Simulation summary

compound, symmetry, case, method, remark, enthalpy of formation [eV per atom], experiment
ordered GeSe0.5Te0.5, Cm, "Cm-type order, 39% pairs of dissimilar atoms", LDA, doubtful: it includes the strain energy of another functional's geometry, -0.12, -
SbB3N4, Pmm2, -, MACE-MPA-0 (machine-learned potential), doubtful: it includes the strain energy of another functional's geometry, -0.12, -
Sn2Cu3Ni3, Pm, -, LDA, -, -0.04, -
Al2InSc2N5, C2/m, -, PET-OMat-S (machine-learned potential), -, -1.13, -
HgPbSe2, P3m1, -, PBEsol, -, -0.22, -
ZrCo6SiGe5, P-6m2, -, PET-OMat-S (machine-learned potential), -, -0.38, -
SiAsI, P3m1, -, rev-vdW-DF2, -, -0.05, -
Cd2AlNbS6, R3, -, PET-OMat-S (machine-learned potential), -, -0.72, -
ReMoS2Se2, P-6m2, -, r2SCAN+D3(BJ), -, -0.58, -
K2TaNbS6, Pmm2, -, PBE, -, -0.99, -
Ta3RuO8, R-3, -, SevenNet-0 (machine-learned potential), -, -2.24, -
ordered In0.5Al1.5O3, Cm, -, LAK, doubtful: it includes the strain energy of another functional's geometry, -2.84, -
Zr3CN2, C2/m, -, MACE-MPA-0 (machine-learned potential), -, -1.51, -
A15 PdV3, Pm-3n, -, PET-MAD-S 1.6 (machine-learned potential), -, -0.13, -
TaLiO3, P4/mbm, -, SCAN, doubtful: it includes the strain energy of another functional's geometry, -2.87, "TaLiO3 (hexagonal, R3c): formation enthalpy = -1419.2 kJ/mol (298 K)"
Au2Br3, R-3c, -, PBE, -, -0.05, -
Sc3Ga3In2N8, Pm, -, LDA, doubtful: it includes the strain energy of another functional's geometry, -1.05, -
BeCr2O4, Pnma, -, PBE+U, -, -2.60, -
CdMg4SSe4, Imm2, -, PBEsol, -, -1.11, -
CrFeSeTe, P3m1, -, LDA, doubtful: it includes the strain energy of another functional's geometry, 0.07, -
TiZr2HfN4, Pmm2, -, LDA, doubtful: it includes the strain energy of another functional's geometry, -2.40, -
PbBi, Pm-3m, -, TPSS, doubtful: it includes the strain energy of another functional's geometry, 0.01, -
MgSnO2, P4/nmm, -, r2SCAN, doubtful: it includes the strain energy of another functional's geometry, -2.00, -
ZnSnS2, Pm, -, LDA, doubtful: it includes the strain energy of another functional's geometry, -0.52, -